Relaxed structures from a DFT study of a Ge vacancy near the interface of Al2O3 on Ge(001)

They can include metastable forms and reference structures, such as a clean host or a free molecule. Learned potentials proposed many of the starting structures, and made any amorphous part.

A periodic cell (Al52Ge95H4O90), relaxed in r2SCAN:
241
Lattice="11.3521 0 0 0 11.3521 0 0.9681 0.4424 29.8057" pbc="T T T"
O 8.536 8.733 0.093
Ge 2.078 1.957 0.527
Ge 4.406 4.218 0.487
Ge 5.037 10.562 0.454
Ge 7.494 1.415 0.701
Ge 10.618 4.869 0.756
Ge 1.095 6.537 0.821
Ge 7.474 7.434 0.848
Ge 9.894 9.701 0.879
Ge 3.373 0.32 1.91
Ge 5.996 2.928 1.937
Ge 0.331 3.028 1.939
Ge 3.104 5.738 1.965
Ge 5.86 8.796 2.008
Ge 8.874 5.849 2.12
Ge 0.269 8.473 2.083
Ge 8.804 0.061 2.202
Ge 1.79 10.115 3.243
Ge 10.328 1.54 3.403
Ge 7.376 4.398 3.391
Ge 4.502 7.245 3.354
Ge 4.665 1.585 3.526
Ge 1.799 4.298 3.48
Ge 10.223 7.226 3.638
Ge 7.373 9.997 3.561
Ge 0.403 0.128 4.809
Ge 8.854 2.965 4.8
Ge 5.978 5.849 4.805
Ge 3.128 8.676 4.789
Ge 6.025 0.121 4.939
Ge 3.203 2.948 4.938
Ge 0.358 5.738 4.888
Ge 8.809 8.641 4.997
Ge 1.786 1.506 6.321
Ge 7.477 1.557 6.288
Ge 10.274 4.344 6.284
Ge 4.613 4.429 6.285
Ge 1.747 7.227 6.253
Ge 7.394 7.189 6.337
Ge 4.574 10.033 6.28
Ge 10.291 10.094 6.279
Ge 8.882 0.146 7.732
Ge 0.347 2.947 7.725
Ge 6.052 2.993 7.679
Ge 3.195 5.846 7.706
Ge 8.86 5.763 7.711
Ge 0.319 8.621 7.673
Ge 5.995 8.636 7.741
Ge 3.208 11.445 7.731
Ge 4.667 1.549 9.104
Ge 1.796 4.392 9.126
Ge 7.462 4.365 9.142
Ge 10.269 7.195 9.128
Ge 1.756 10.005 9.071
Ge 10.286 1.554 9.163
Ge 4.601 7.228 9.178
Ge 7.438 10.064 9.153
Ge 3.223 2.918 10.539
Ge 0.433 11.476 10.488
Ge 8.836 2.933 10.599
Ge 0.384 5.803 10.57
Ge 6.047 5.784 10.557
Ge 8.859 8.626 10.565
Ge 3.171 8.681 10.564
Ge 6.01 11.484 10.62
Ge 2.021 1.294 11.95
Ge 10.348 4.303 11.939
Ge 10.391 10.046 11.868
Ge 4.685 4.309 11.966
Ge 7.379 7.247 11.997
Ge 1.775 7.265 12.013
Ge 4.289 10.336 12.008
Ge 7.464 1.528 12.102
Ge 0.44 2.724 13.348
Ge 3.269 5.761 13.288
Ge 5.752 8.765 13.335
Ge 9.05 11.421 13.336
Ge 8.966 5.815 13.364
Ge 0.469 8.834 13.442
Ge 6.095 3.018 13.569
Ge 7.448 10.03 14.541
Ge 1.851 4.263 14.604
Ge 10.333 7.343 14.682
Ge 2.156 10.235 14.748
Ge 4.545 7.171 14.827
Ge 7.733 4.316 14.859
Ge 10.527 1.325 14.969
Ge 5.343 2.101 15.834
Ge 11.785 5.805 15.842
Ge 6.385 6.004 16.01
Ge 8.63 8.524 16.033
Ge 6.997 0.426 16.11
Ge 8.648 2.331 16.14
Ge 3.024 2.758 16.177
Ge 2.743 8.309 16.176
Ge 0.839 11.532 16.567
O 7.534 7.218 16.717
H 11.008 5.061 16.945
O 1.468 6.96 16.887
O 1.752 1.833 17.16
O 5.96 3.235 17.159
O 9.092 9.481 17.391
O 3.455 9.093 17.54
H 7.126 11.353 17.548
O 3.349 3.681 17.686
O 5.73 5.899 17.708
O 8.699 2.471 17.976
O 6.389 9.153 18.136
O 11.664 10.956 18.105
Al 5.026 4.325 18.362
Al 6.545 7.381 18.542
Al 1.751 3.144 18.611
Al 0.908 6.761 18.621
Al 4.715 9.185 18.686
Al 6.995 2.474 18.795
O 5.77 1.27 18.917
O 1.532 5.087 18.923
O 11.34 3.055 18.989
Al 8.324 9.382 18.99
O 10.655 6.227 19.344
O 1.211 8.307 19.255
O 8.063 7.612 19.425
Al 11.649 9.764 19.417
Al 9.805 2.241 19.54
O 6.446 3.96 19.567
O 5.012 7.704 19.594
O 4.241 4.827 19.846
O 10.003 9.176 19.866
O 4.399 10.456 19.885
Al 11.157 4.606 20.039
O 7.626 10.681 19.983
Al 5.955 11.388 20.064
O 8.022 1.967 20.24
O 2.414 3.014 20.259
Al 9.719 7.447 20.345
Al 2.599 4.925 20.408
O 10.154 0.721 20.555
O 9.714 3.767 20.681
O 1.299 10.713 20.709
Al 5.548 4.417 21.077
O 2.884 6.579 21.131
Al 3.05 10.498 21.07
Al 8.32 0.356 21.349
Al 4.46 7.482 21.262
O 0.965 4.981 21.363
Al 11.519 0.45 21.637
Al 8.341 3.138 21.562
O 5.592 6.106 21.673
O 11.108 7.42 21.744
O 6.264 0.451 21.781
O 8.732 6.935 21.822
Al 2.658 2.364 21.883
O 3.422 0.664 21.996
O 4.524 3.288 22.036
Al 1.326 6.647 21.962
O 3.487 9.008 21.974
O 6.227 8.47 22.132
O 0.904 1.881 22.33
O 7.184 4.219 22.287
Al 7.027 6.922 22.263
O 8.717 1.7 22.536
O 8.379 10.361 22.7
Al 4.96 0.677 22.945
Al 9.981 7.104 23.069
O 11.205 10.885 23.145
Al 6.759 9.724 23.217
O 2.534 3.243 23.491
O 1.668 6.749 23.622
Al 3.854 9.114 23.72
O 5.154 10.425 23.724
Al 4.258 3.459 23.79
O 7.353 6.42 23.948
Al 0.848 2.691 24.044
Al 9.701 10.258 23.956
Al 7.061 4.572 24.078
O 10.341 5.795 24.246
O 9.916 8.465 24.186
O 4.823 1.832 24.274
Al 8.822 1.839 24.252
O 10.249 2.894 24.409
O 4.43 7.65 24.385
O 5.257 4.782 24.5
Al 1.016 10.908 24.532
O 7.341 2.771 24.566
O 2.587 10.041 24.614
Al 12.09 5.927 24.738
O 7.094 9.066 24.904
O 1.275 1.228 25.042
O 8.996 11.58 24.985
O 0.832 4.236 25.177
Al 9.902 4.395 25.391
Al 4.865 6.359 25.422
Al 7.631 7.401 25.404
O 11.211 10.052 25.577
O 8.121 4.72 25.668
Al 10.69 8.258 25.947
Al 5.155 1.461 26.017
O 11.979 6.971 26.162
O 6.556 11.712 26.178
Al 7.274 3.248 26.333
Al 6.411 9.958 26.338
O 3.701 0.576 26.427
O 9.027 7.619 26.438
Al 3.214 10.14 26.357
O 6.31 6.85 26.481
O 2.74 3.093 26.64
Al 2.102 1.436 26.735
O 3.736 5.877 26.697
Al 8.375 11.684 26.733
O 5.621 2.974 26.796
O 8.474 2.15 26.932
Al 0.89 3.833 26.957
O 10.424 4.043 27.045
O 2.725 8.504 26.962
O 4.847 9.597 26.963
O 1.682 10.974 27.224
Al 2.118 6.827 27.272
O 7.911 9.964 27.355
Al 11.254 10.573 27.431
O 11.923 2.161 27.488
Al 3.45 4.34 27.599
O 9.973 11.746 27.558
O 10.695 8.912 27.657
Al 10.123 2.271 27.766
O 1.759 5.077 27.866
Al 8.974 8.659 27.972
Al 6.385 6.807 28.291
Al 3.861 8.608 28.431
O 6.254 5.17 28.883
O 7.989 7.453 28.92
H 5.548 10.51 28.915
O 2.608 1.361 28.999
O 2.542 7.314 28.974
Al 2.126 11.043 28.995
O 5.232 7.781 29.06
H 10.998 5.029 29.194
O 11.76 10.793 29.301
O 9.617 2.584 29.44
O 3.96 3.77 29.359
O 3.281 9.915 29.454
O 7.335 0.731 29.687

A periodic cell (Al52Ge95H4O90), relaxed in r2SCAN:
241
Lattice="11.3521 0 0 0 11.3521 0 0.9681 0.4424 29.8057" pbc="T T T"
O 8.526 8.75 0.082
Ge 5.024 10.577 0.413
Ge 2.068 1.957 0.514
Ge 4.404 4.232 0.475
Ge 7.483 1.427 0.682
Ge 10.601 4.884 0.723
Ge 1.082 6.545 0.808
Ge 7.466 7.447 0.831
Ge 9.882 9.712 0.874
Ge 3.36 0.322 1.887
Ge 5.983 2.94 1.915
Ge 0.31 3.04 1.906
Ge 3.088 5.747 1.949
Ge 5.837 8.808 1.97
Ge 8.859 5.858 2.096
Ge 0.251 8.478 2.07
Ge 8.782 0.072 2.186
Ge 1.766 10.127 3.216
Ge 4.477 7.265 3.324
Ge 10.301 1.562 3.374
Ge 7.353 4.415 3.362
Ge 4.643 1.601 3.494
Ge 1.774 4.31 3.453
Ge 7.34 10.011 3.533
Ge 10.196 7.238 3.616
Ge 0.374 0.143 4.773
Ge 8.825 2.985 4.771
Ge 5.949 5.866 4.77
Ge 3.098 8.691 4.763
Ge 5.992 0.14 4.908
Ge 3.176 2.958 4.905
Ge 0.331 5.75 4.861
Ge 8.78 8.657 4.966
Ge 4.579 4.447 6.247
Ge 1.711 7.245 6.225
Ge 4.53 10.064 6.245
Ge 10.26 10.113 6.243
Ge 1.751 1.525 6.279
Ge 7.443 1.577 6.253
Ge 10.236 4.37 6.251
Ge 7.356 7.209 6.297
Ge 6.019 3.016 7.643
Ge 3.157 0.118 7.701
Ge 8.844 0.161 7.689
Ge 0.303 2.958 7.677
Ge 3.15 5.849 7.674
Ge 8.823 5.794 7.674
Ge 0.288 8.648 7.651
Ge 5.948 8.657 7.684
Ge 4.615 1.579 9.059
Ge 10.248 1.57 9.114
Ge 1.727 4.403 9.083
Ge 7.43 4.393 9.102
Ge 10.226 7.23 9.097
Ge 4.542 7.264 9.114
Ge 1.714 10.035 9.061
Ge 7.383 10.082 9.091
Ge 3.167 2.939 10.509
Ge 8.825 2.966 10.54
Ge 5.998 5.833 10.475
Ge 11.684 5.83 10.54
Ge 3.151 8.716 10.531
Ge 8.799 8.668 10.531
Ge 0.364 11.503 10.474
Ge 5.96 11.494 10.552
Ge 1.953 1.314 11.949
Ge 10.32 4.322 11.922
Ge 4.609 4.393 11.863
Ge 7.319 7.273 11.939
Ge 10.294 10.102 11.862
Ge 7.396 1.585 11.98
Ge 1.729 7.3 11.953
Ge 4.252 10.383 11.987
Ge 3.192 5.798 13.272
Ge 8.866 5.806 13.312
Ge 5.758 8.805 13.294
Ge 11.766 2.79 13.376
Ge 5.884 2.951 13.416
Ge 11.695 8.816 13.4
Ge 8.927 11.499 13.359
Ge 4.358 1.204 14.454
Ge 7.332 10.125 14.595
Ge 1.862 4.3 14.672
Ge 7.478 4.338 14.718
Ge 10.219 7.333 14.662
Ge 1.915 10.349 14.666
Ge 4.437 7.285 14.764
Ge 10.29 1.523 14.97
Ge 11.742 5.85 15.824
Ge 6.292 0.522 15.884
Ge 6.26 6.08 15.976
Ge 8.552 8.587 16.021
Ge 3.219 2.724 16.121
Ge 2.638 8.435 16.171
Ge 7.76 2.482 16.432
Ge 0.699 0.418 16.623
O 7.464 7.252 16.671
O 1.434 7.03 16.85
H 10.986 5.136 16.96
O 1.782 1.909 17.125
H 5.891 11.498 17.303
O 6.335 3.145 17.397
O 9.088 9.501 17.38
O 3.516 9.108 17.496
O 3.588 3.541 17.68
O 5.775 5.852 17.711
O 8.665 2.304 18.047
O 11.761 10.973 18.113
O 6.444 9.155 18.195
Al 5.211 4.249 18.414
Al 6.579 7.354 18.547
Al 1.84 3.149 18.576
Al 0.966 6.743 18.6
Al 4.746 9.167 18.685
O 1.663 5.075 18.829
Al 7.02 2.404 19.019
O 11.397 3.046 18.982
Al 8.335 9.369 18.986
O 5.756 1.267 19.231
O 1.262 8.298 19.233
O 10.725 6.195 19.336
O 8.119 7.578 19.392
Al 11.697 9.752 19.421
Al 9.85 2.215 19.531
O 5.041 7.671 19.58
O 6.578 3.957 19.731
O 10.049 9.156 19.836
O 4.345 4.793 19.851
O 4.434 10.385 19.93
Al 11.191 4.569 20.034
O 7.694 10.651 20.047
O 2.478 3.01 20.239
Al 6.005 11.273 20.218
Al 9.765 7.426 20.33
O 8.095 1.889 20.361
Al 2.686 4.922 20.355
O 10.247 0.689 20.55
O 9.756 3.731 20.683
O 1.343 10.685 20.72
O 2.94 6.57 21.103
Al 3.084 10.469 21.1
Al 5.609 4.425 21.15
O 1.036 4.967 21.299
Al 4.51 7.489 21.271
Al 8.528 11.656 21.356
Al 8.409 3.114 21.626
Al 11.599 0.44 21.66
O 5.64 6.122 21.715
O 11.148 7.384 21.723
O 8.76 6.963 21.819
Al 2.713 2.382 21.88
Al 1.376 6.621 21.933
O 3.439 0.647 22.026
O 3.503 8.984 22.011
O 6.256 11.516 21.994
O 4.564 3.287 22.071
O 6.237 8.511 22.114
O 0.952 1.892 22.329
O 7.255 4.205 22.346
Al 7.06 6.976 22.291
O 8.813 1.659 22.585
O 8.49 10.331 22.683
Al 4.901 0.598 23.068
Al 10.022 7.097 23.06
Al 6.751 9.864 23.119
O 11.253 10.886 23.162
O 2.568 3.246 23.501
O 1.698 6.718 23.596
Al 4.289 3.453 23.82
Al 3.844 9.06 23.765
O 5.102 10.373 23.875
O 7.389 6.435 23.96
Al 9.745 10.242 23.983
Al 0.888 2.688 24.055
Al 7.106 4.578 24.108
O 10.371 5.778 24.235
O 9.987 8.447 24.186
O 4.824 1.823 24.322
Al 8.857 1.825 24.299
O 10.284 2.888 24.44
O 4.434 7.592 24.386
O 5.301 4.766 24.529
O 7.367 2.754 24.587
O 2.576 10.01 24.641
Al 1.036 10.906 24.561
Al 12.12 5.919 24.728
O 7.134 9.115 24.844
O 9.014 11.559 25.01
O 1.309 1.226 25.056
O 0.868 4.234 25.185
Al 9.927 4.396 25.402
Al 4.902 6.337 25.439
Al 7.644 7.463 25.378
O 11.207 10.059 25.589
O 8.149 4.709 25.684
Al 10.717 8.248 25.948
Al 5.166 1.465 26.064
O 12.012 6.967 26.152
O 6.571 11.727 26.197
Al 7.295 3.238 26.345
Al 6.417 9.968 26.282
O 9.044 7.63 26.42
Al 3.237 10.135 26.365
O 3.717 0.567 26.459
O 6.34 6.88 26.473
O 2.764 3.084 26.652
O 3.771 5.869 26.716
Al 2.119 1.43 26.76
O 5.642 2.98 26.83
Al 8.386 11.672 26.752
O 8.501 2.143 26.936
Al 0.913 3.831 26.962
O 2.755 8.495 26.962
O 4.873 9.59 26.962
O 10.45 4.049 27.056
O 1.689 10.96 27.228
Al 2.146 6.82 27.271
O 7.911 9.953 27.337
Al 11.261 10.566 27.442
O 11.936 2.159 27.494
Al 3.476 4.332 27.605
O 9.98 11.737 27.588
O 10.713 8.899 27.665
Al 10.14 2.271 27.773
O 1.784 5.074 27.871
Al 8.982 8.659 27.954
Al 6.4 6.818 28.279
Al 3.886 8.606 28.431
O 6.249 5.179 28.867
O 8.006 7.449 28.906
H 5.546 10.537 28.865
O 2.615 1.353 28.984
O 2.556 7.317 28.971
Al 2.137 11.032 28.996
O 5.253 7.783 29.072
H 10.981 5.056 29.158
O 11.773 10.792 29.308
O 9.622 2.601 29.441
O 3.967 3.764 29.361
O 3.3 9.912 29.454
O 7.327 0.749 29.659

A periodic cell (Al52Ge95H4O90, charge +1, net moment 1 μB), relaxed in r2SCAN:
241
Lattice="11.3521 0 0 0 11.3521 0 0.9681 0.4424 29.8057" pbc="T T T"
O 8.532 8.759 0.093
Ge 5.026 10.585 0.419
Ge 2.075 1.964 0.522
Ge 4.408 4.239 0.475
Ge 7.491 1.435 0.681
Ge 10.605 4.892 0.722
Ge 1.086 6.554 0.806
Ge 7.471 7.457 0.832
Ge 9.887 9.721 0.873
Ge 3.369 0.336 1.9
Ge 5.992 2.953 1.921
Ge 0.319 3.057 1.913
Ge 3.097 5.763 1.95
Ge 5.846 8.819 1.979
Ge 8.868 5.871 2.102
Ge 0.263 8.492 2.073
Ge 8.792 0.084 2.192
Ge 1.775 10.141 3.219
Ge 4.485 7.279 3.329
Ge 10.309 1.577 3.376
Ge 7.361 4.431 3.366
Ge 4.656 1.62 3.503
Ge 1.782 4.332 3.458
Ge 7.35 10.028 3.538
Ge 10.204 7.257 3.618
Ge 0.386 0.16 4.777
Ge 8.834 3 4.777
Ge 5.958 5.882 4.777
Ge 3.108 8.709 4.769
Ge 6.004 0.157 4.919
Ge 3.186 2.982 4.913
Ge 0.343 5.772 4.871
Ge 8.795 8.676 4.979
Ge 1.718 7.274 6.234
Ge 4.538 10.084 6.249
Ge 1.761 1.546 6.28
Ge 7.453 1.597 6.265
Ge 10.241 4.391 6.251
Ge 4.586 4.474 6.261
Ge 7.363 7.23 6.302
Ge 10.278 10.136 6.253
Ge 3.167 0.14 7.706
Ge 8.866 0.184 7.701
Ge 0.317 2.98 7.678
Ge 6.02 3.031 7.655
Ge 8.833 5.814 7.677
Ge 3.161 5.888 7.69
Ge 0.309 8.678 7.676
Ge 5.958 8.683 7.691
Ge 4.609 1.595 9.076
Ge 10.269 1.602 9.124
Ge 1.726 4.44 9.076
Ge 7.434 4.414 9.097
Ge 4.55 7.314 9.139
Ge 10.235 7.255 9.097
Ge 1.734 10.081 9.093
Ge 7.402 10.101 9.091
Ge 0.376 0.176 10.515
Ge 3.161 2.98 10.509
Ge 8.838 2.997 10.537
Ge 6.009 5.859 10.467
Ge 11.689 5.858 10.542
Ge 8.812 8.684 10.533
Ge 5.993 0.174 10.551
Ge 3.151 8.762 10.587
Ge 4.609 4.43 11.844
Ge 10.303 4.372 11.922
Ge 7.348 7.267 11.935
Ge 10.293 10.118 11.877
Ge 1.854 1.487 11.983
Ge 7.425 1.605 11.971
Ge 1.726 7.319 11.972
Ge 4.401 10.357 12.053
Ge 3.201 5.815 13.273
Ge 8.86 5.816 13.325
Ge 5.824 8.743 13.309
Ge 11.677 2.866 13.414
Ge 5.894 2.977 13.364
Ge 11.683 8.817 13.41
Ge 8.92 11.507 13.365
Ge 4.393 1.23 14.386
Ge 7.357 10.099 14.605
Ge 1.837 4.337 14.656
Ge 7.469 4.329 14.717
Ge 10.216 7.335 14.677
Ge 1.902 10.329 14.679
Ge 4.441 7.285 14.778
Ge 10.247 1.524 14.996
Ge 11.738 5.863 15.842
Ge 6.261 0.472 15.861
Ge 6.262 6.075 15.984
Ge 8.563 8.579 16.043
Ge 3.141 2.714 16.073
Ge 2.626 8.43 16.186
Ge 7.742 2.45 16.421
Ge 0.673 0.386 16.615
O 7.474 7.237 16.668
O 1.437 7.03 16.862
H 10.983 5.129 16.963
O 1.75 1.895 17.092
H 5.747 11.505 17.26
O 6.325 3.126 17.371
O 9.095 9.498 17.396
O 3.507 9.116 17.497
O 3.583 3.501 17.627
O 5.777 5.837 17.709
O 8.649 2.27 18.029
O 11.752 10.959 18.113
O 6.437 9.139 18.185
Al 5.205 4.225 18.394
Al 1.825 3.131 18.567
Al 0.973 6.728 18.618
Al 6.572 7.344 18.56
Al 4.741 9.158 18.685
O 1.668 5.053 18.809
Al 7.015 2.378 19.007
O 11.384 3.028 18.97
Al 8.344 9.352 19.002
O 5.767 1.218 19.177
O 1.266 8.288 19.235
O 10.727 6.177 19.334
O 8.117 7.562 19.393
Al 11.695 9.738 19.429
Al 9.84 2.191 19.531
O 5.03 7.659 19.575
O 6.562 3.927 19.712
O 4.335 4.77 19.823
O 10.051 9.135 19.844
O 4.429 10.371 19.931
Al 11.178 4.547 20.033
O 7.692 10.63 20.05
O 2.474 2.984 20.22
Al 6.003 11.253 20.209
Al 2.683 4.898 20.345
Al 9.767 7.406 20.337
O 8.084 1.873 20.354
O 10.237 0.671 20.546
O 9.743 3.711 20.673
O 1.338 10.675 20.718
Al 5.601 4.411 21.135
O 2.936 6.547 21.091
Al 3.078 10.456 21.101
O 1.035 4.944 21.284
Al 4.501 7.476 21.268
Al 8.511 11.641 21.363
Al 8.399 3.097 21.622
Al 11.589 0.428 21.658
O 5.638 6.108 21.694
O 11.148 7.358 21.724
O 8.758 6.948 21.82
Al 2.703 2.367 21.872
Al 1.377 6.595 21.933
O 3.435 0.636 22.02
O 3.495 8.967 22.007
O 6.257 11.519 21.979
O 4.548 3.282 22.056
O 6.231 8.497 22.11
O 0.942 1.883 22.32
O 7.243 4.19 22.336
Al 7.055 6.961 22.286
O 8.807 1.648 22.581
O 8.481 10.318 22.687
Al 4.902 0.591 23.058
Al 10.02 7.084 23.062
Al 6.748 9.843 23.123
O 11.247 10.874 23.159
O 2.559 3.234 23.492
O 1.706 6.691 23.593
Al 4.281 3.447 23.808
Al 3.841 9.051 23.761
O 5.101 10.365 23.862
Al 0.88 2.68 24.049
O 7.381 6.423 23.956
Al 9.741 10.231 23.983
Al 7.101 4.565 24.102
O 10.372 5.769 24.238
O 9.987 8.437 24.185
O 4.823 1.819 24.311
Al 8.855 1.816 24.295
O 10.281 2.88 24.435
O 4.435 7.585 24.385
O 5.295 4.757 24.521
O 7.366 2.745 24.585
O 2.576 10.001 24.638
Al 1.033 10.893 24.555
Al 12.121 5.907 24.73
O 7.129 9.104 24.847
O 1.305 1.215 25.046
O 9.015 11.552 25.009
O 0.867 4.222 25.186
Al 9.925 4.387 25.402
Al 4.903 6.327 25.434
Al 7.643 7.45 25.377
O 11.209 10.05 25.59
O 8.147 4.701 25.681
Al 10.719 8.239 25.948
Al 5.165 1.462 26.055
O 12.017 6.96 26.151
O 6.569 11.723 26.193
Al 7.294 3.232 26.343
Al 6.416 9.963 26.282
O 9.043 7.624 26.419
Al 3.237 10.13 26.362
O 3.716 0.562 26.451
O 6.339 6.872 26.475
O 2.765 3.076 26.648
Al 2.116 1.423 26.739
O 3.774 5.862 26.716
Al 8.386 11.669 26.749
O 5.639 2.977 26.827
O 8.498 2.138 26.941
Al 0.915 3.824 26.962
O 2.758 8.491 26.964
O 4.874 9.591 26.971
O 10.451 4.041 27.057
O 1.692 10.958 27.229
Al 2.152 6.814 27.269
O 7.909 9.951 27.339
Al 11.262 10.561 27.438
O 11.94 2.15 27.489
Al 3.482 4.322 27.598
O 9.98 11.732 27.588
O 10.712 8.894 27.667
Al 10.143 2.264 27.768
O 1.789 5.065 27.873
Al 8.982 8.656 27.945
Al 6.402 6.819 28.28
Al 3.892 8.608 28.43
O 6.261 5.18 28.874
O 8.009 7.455 28.912
H 5.545 10.544 28.872
O 2.618 1.355 29.005
O 2.563 7.313 28.972
Al 2.142 11.034 28.994
O 5.257 7.782 29.079
H 10.979 5.059 29.16
O 11.776 10.792 29.308
O 9.633 2.599 29.443
O 3.975 3.765 29.367
O 3.301 9.91 29.461
O 7.329 0.756 29.673
